Computed values

Formula  Symmetry  Case  Functional  Remark  Result
Co-Ni-Cu-Al compound CoNi2Cu3Al6  Cmmm  -  PBEsol  -  unit-cell edge length a 5.917 Å; b 17.19 Å; length of lattice vector c 2.876 Å
Y-Ru-In compound YRuIn3  Pm-3m  cobalt replacing ruthenium (Co_Ru), 1 in 6  r2SCAN  doubtful  substitutional energy 0.95 eV
HfSSe  Cm  -  r2SCAN+D3(BJ)  -  calculated energy band gap 0.99 eV
Ir-Co-Ni-Al compound IrCoNi2Al4  R-3m  palladium replacing iridium (Pd_Ir), 1 in 4  PBEsol  -  near-Fermi-level density of states (DOS, window half-width ≈ 0.4 eV) 0.530 states/eV per atom; spin polarization P close to the Fermi level -7.30 %; largest on-site spin moment 0.477 μ_B
(010) ordered Si0.5Ge0.25Sn0.25 surface  Fmm2  4.8 Å film, hydrogen-capped  r2SCAN  -  excess energy per unit surface area vs. the bulk and free H2 molecules 0.298 J/m^2
magnesium lead fluoride (Mg2PbF6)  P-31m  (10-11) facet, 10.3 Å film  MS1  -  valence band maximum below the vacuum level 7.57 eV
Pt3GeBi5  P31m  (10-10) surface, 17.1 Å film  HSE06  -  calculated energy band gap 0.00 eV
BaFe2P2O8  R-3  -  MS-B86bl  doubtful: it includes the strain energy of another functional's geometry  ΔHf -2.07 eV/atom